First-principles data

C5H8S2 (space group P21/c)
functional: r2SCAN+D4
bulk modulus B: 11 GPa

BaGe2 (space group Pnma), temperature: 300, doping: 20
functional: r2SCAN's bands with HSE06's correction to the gap (with spin-orbit coupling)
theoretical E_g with SOC (negative values indicate band overlap): 1.03 eV

Cd2SnO4 (space group Pbam)
functional: r2SCAN+rVV10
formation enthalpy: -1.62 eV atom⁻¹

AgCuGa2O4 (space group P-6m2)
functional: r2SCAN
magnetic moment: 0.00 μB per atom

MnNi3Ga (space group C2/c), (001) surface
functional: r2SCAN
surface energy σ: 1.74 J/m^2

Ru7W (space group P-6m2)
functional: r2SCAN
G-modulus: 197.6 GPa
Young's modulus of elasticity: 496 GPa

AlBCu2Se4 (space group I-4), (102) surface
functional: r2SCAN
surface energy σ: 0.45 J/m^2

ordered ZrSe1.5S1.5 (space group Pm)
functional: diffusion Monte Carlo on cohesion (with LDA's fixed nodes, against r2SCAN+rVV10)
diffusion Monte Carlo correction to the cohesive energy: -0.06 eV atom⁻¹

B3NiTa3 (space group Cmcm), (041) surface, without spin polarization
functional: r2SCAN
surface energy σ: 3.54 J/m^2

As2Rb2Si (space group Ibam)
functional: r2SCAN+rVV10
formation enthalpy: -0.58 eV atom⁻¹

Ca2CuP3Zn2 (space group P63/mmc)
functional: r2SCAN+rVV10
theoretical density: 4.12 g/cm³
E_compound − E_competing phases: -1 meV atom⁻¹
atomisation energy per atom: 3.73 eV atom⁻¹

AlNiTe7Y3 (space group P63)
functional: HSE06
theoretical bandgap: 1.48 eV

double perovskite CrO6OsSr2 (space group R-3)
functional: r2SCAN
theoretical density: 7.19 g/cm³
E_compound − E_competing phases: -76 meV atom⁻¹
atomisation energy per atom: 5.65 eV atom⁻¹

BCa3O3P (space group P63/mmc)
functional: diffusion Monte Carlo on cohesion (with LDA's fixed nodes)
E_coh (DMC): 5.49 eV atom⁻¹

O4PbZr (space group I41/a)
functional: r2SCANh
magnetic moment: 0.00 μB per atom

Au17Ca2 (space group R-3m), (12-32) surface
functional: r2SCAN
surface energy σ: 0.86 J/m^2